crystal, symmetry, system, method, result
AuInGeSe4, I-4, -, DFT-PBEsol, formation enthalpy -0.27 eV per atom
CuBSeS, I212121, "m/n superlattice, m = 1, n = 1", hybrid DFT (HSE06), atomic volume 15.5 Å³ per atom
MoWAl10, P321, "m/n superlattice, m = 2, n = 2", BLYP, formation enthalpy -0.21 eV per atom
Ga4Se4TeS, Imm2, "m/n superlattice, m = 1, n = 1", SevenNet-0 (machine-learned potential), elastic Debye temperature θD 178.7 K